DFT results

[PBEsol] otherwise clean Si0.75Ge0.25(001)-2×1, band of the Si-H stretch of SiH bonded to three Si (one mode per cell) at the reacting site before the step Cl* + H* → HCl(g) (at neighbouring atoms of two dimers in one row (Si-Cl and Si-H)), 2.4 nm² cell (remark: not checked against measurements; rough, from few k-points): absolute IR intensity A per cell (E ∥ surface, both directions summed) = 7.7 km/mol